Crystal & Symmetry & System & Functional & Remark & Result \\
\hline
gas-phase reaction SnMe3Br → SnMe2Br + Me & - & - & ωB97M-V//PBE0-D3(BJ) & - & bond strength as the dissociation enthalpy at T = 298 K 288.9 kJ mol⁻¹; ΔrG (298 K, 1 bar) 240 kJ mol⁻¹; ΔrG (500 K, 1 bar) 205 kJ mol⁻¹; ΔrG (700 K, 1 bar) 171 kJ mol⁻¹ \\
rock-salt MgO with 1 Be for Mg in 16 formula units & - & (111) film at +1% biaxial strain, space group Cm & LDA & not checked against measurements & theoretical E_gap 4.71 eV \\
zircon-type hafnium silicate & - & silicon–hydrogen complex (Si_Hf–H_i), charge -1, C1 symmetry, local vibrational mode: the 2nd highest of 4, a bend or wag of H across its bond to Si, in a phonon gap & PBEsol at r2SCAN's lattice & its lab check passed, but had no case like this & harmonic vibrational frequency 772 cm⁻¹ \\
hydroxylated hexagonal La2O3(0001), with 10.0 OH per nm² & - & C atom (in C2H5S; bonded to 2 H, C and S) of reacted EtSH (split into C2H5S (on La) and H (on O)), coverage 0.83 per nm² & r2SCAN ΔSCF on r2SCAN+rVV10 geometries & not checked against measurements; one of several forms of this termination; the surface is metastable, as it has a lower form; other products may be lower & initial-state part of the C 1s shift (relative to C bonded to 2 H, C and S in gaseous EtSH) -1.15 eV \\
IGZO & P2/m & indium vacancy defect (VIn), Ga and Zn ordered in rows, charge -3, on the In site with 6 O at 2.15 to 2.21 Å, atom: Zn with 5 O at 1.88 to 2.39 Å, 3.5 Å from the defect & r2SCAN ΔSCF & such values missed their lab check, which had only other elements & Zn 2p core-level binding energy shift from the defect-free crystal -0.92 eV; initial-state contribution to the Zn 2p core-level shift relative to the perfect crystal -0.90 eV; final-state term of the Zn 2p CLS (referenced to the defect-free bulk) -0.02 eV \\
gas-phase dissociative electron attachment e⁻ + SiMe3(CH2tBu) → SiMe2(CH2tBu)⁻ + CH3 & - & - & r2SCAN-D4//ωB97X-D3(BJ) & not checked against measurements & thermochemical threshold Eth(0 K) 2.72 eV \\
non-crystalline In–Ga–Zn oxide with [In]:[Ga]:[Zn] = 3:2:1 & - & Ga atom (bonded to 5 O; 3.31 Å from the defect) at interstitial H (charge -1; as H on metal; nearest metals In at 1.9 Å, In at 1.9 Å, Zn at 2.7 Å, In at 3.2 Å and In at 3.3 Å) & r²SCAN & such values missed their lab check; a learned potential made the glass; usually not the lowest form at this charge & ⁷¹Ga QCC (C_Q) 9.1 MHz; quadrupolar asymmetry 0.66 \\
silicon-rich hydrogenated amorphous silicon nitride (SiN:H) with 13% H (modelled as Si52N56H16) & - & reaction Si-N + NH3 → Si-NH2 + H-N of one molecule with one Si-N bond, at one 1.78 Å bond picked as typical, with the attacked Si bonded to 3 N and 1 Si, and the leaving N to 3 Si at angles of 116° and 122° to the bond & r2SCAN on r2SCAN+rVV10 geometries & the same calculation in r2SCAN+rVV10 missed its lab check on reaction energies; the glass is a bond-switching model; the attacked bond doesn't fully break & ΔEr with respect to the isolated gas molecule and the empty glass host (exothermic if < 0) 1.78 eV \\
polar orthorhombic Hf0.5Zr0.5O2 (space group 29) with cation-site Sc at 6.25% and compensating O vacancies on 1.56% of the O sublattice & - & uniform cation-plane-crossing switching path through Pbcm (oxygen crosses), (111) film, ε_biax = 0%, one quasirandom Hf15Zr15Sc2O63 cell & r²SCAN & the same calculation in r2SCAN+rVV10 missed its lab check; real films switch at far lower fields & theoretical intrinsic coercivity from the steepest slope of the polarization-reversal path, forward 17.8 MV/cm; Ec,int from the path's maximum slope, backward direction 17.4 MV/cm \\
Al0.67Sc0.33N (wurtzite), La content 16.7% of cation sites & - & stress-free, Al24Sc16La8N48 SQS supercell, one configuration & r2SCAN+rVV10 & not checked against measurements & cell parameter a 3.417 Å; c-axis length 5.159 Å \\
F-covered bixbyite In2O3(111) with 3.4 F atoms per nm² & - & reaction In* + F* + Hhfac(g) → In(hfac)* + HF(g) at a top In atom (originally bonded to 3 O and 3 F), A = 1.78 nm² per surface cell & HSE06-D3(BJ)//r2SCAN+rVV10 & not checked against measurements; a state may be metastable & reaction energy for uptake of the ligand -0.07 eV \\
interstitial O near the interface of amorphous Al2O3 on amorphous InGaZn4O7 & - & 5.4 Å into the amorphous Al2O3 from interface 2, bonded to 1 O at charge +2, bonded to 4 Al at charge -2, Fermi level at the VBM of amorphous InGaZn4O7, against O2 molecules & r²SCAN & one site in one model; not converged with the cell's size; its depth differs with its charge; not checked against measurements & E_f (q = -2) 2.67 eV \\